| crystal | space group | method | electronic density of states near the Fermi level (within about 0.2 eV) [states/eV per atom] | electron spin polarization in an energy window around EF [%] | largest local magnetic moment (spin contribution) [μ_B] |
|---|---|---|---|---|---|
| tetragonal Ca2Ir2O5 | P4/mmm, tetragonal | DFT-PBEsol | 0.637 | -26.16 | 0.452 |